Computed values

Co2Nb [P6_422], external pressure of 4.5 GPa; optB88-vdW; net magnetic moment 0.10 μB per atom
CuCoLa2Sb4 [P-4m2]; r²SCAN+rVV10; net magnetic moment 0.24 μB per atom
MnP-type FeAs [Pnma], external pressure of 10 GPa; PBE; net magnetic moment 0.00 μB per atom
VTiBe4 [F-43m], biaxially strained by +1.6% in the (110) plane; PBEsol; net magnetic moment 0.38 μB per atom
Mn2HfO4 [P4122]; PBE+U; net magnetic moment 0.00 μB per atom
CoPtFeMn [Pmmm], biaxially strained by -0.5% in the (100) plane; PBE; net magnetic moment 0.00 μB per atom
FeIrMn2 [Fm-3m], +0.5% uniaxial strain along [001]; PBEsol; net magnetic moment 1.76 μB per atom
NiLu2B2 [P4/mbm]; PBE; net magnetic moment 0.00 μB per atom